DFT results

Formula & Symmetry & Case & Functional & Remark & Result \\
\hline
Mg2Cu5 & I4/mmm & (001)-plane biaxial strain: +1.5% & PET-MAD-S 1.6 (machine-learned potential) & - & atomic volume 14 A^3/atom \\
K2ReCl3Br3 & R3m & +1.5% shear strain between [0001] and [1-100] & HSE06@PBE & - & highest spin magnetic moment among all atomic sites 2.204 Bohr magnetons \\
GeSi3O8 & Cmmm & sheared by +3.38% between the [010] and [001] axes & SevenNet-l3i5+D3(BJ) (machine-learned potential) & - & elastic strain energy 5.073 meV/atom; shear stress σs 5.835 GPa \\
InBN2 & P3m1 & - & HSE06@PBE & - & calculated minimum vertical band gap 1.876 eV \\
MgH2O2 & - & 2D sheet & HSE & - & EA 1.1 eV \\
Mo4RuCo & R-3m & - & DFT-LDA & - & calculated E_gap 0.0 eV \\
Sn2SiGeTe8 & Pmmm & - & PET-OMat-S (machine-learned potential) & - & atomic volume 34 A^3/atom \\
NbMo3N4 & P-6m2 & P-6m2 atomic arrangement with 6% mixed pairs & MACE-MPA-0 (machine-learned potential) & - & atomic volume 10 A^3/atom \\
MnRhAuSn & F-43m & under 15 GPa pressure & r²SCAN & - & net magnetic moment μ 1.1 Bohr magnetons per atom \\
Zn2MnGe2 & Imm2 & - & RPBE & - & density of electronic states g(E) within roughly 0.2 eV on either side of the Fermi level 0.531 states/eV per atom; spin polarization near the Fermi level -33.75 %; highest spin magnetic moment among all atomic sites 3.885 Bohr magnetons \\
CdZnTe2 & P-4m2 & - & Stillinger-Weber (force field) & - & atomic volume 31 A^3/atom \\
AuInSSe & R3m & - & PET-MAD-S 1.6 (machine-learned potential) & doubtful: it includes the strain energy of another functional's geometry & formation energy from the elements -0.4 eV atom⁻¹ \\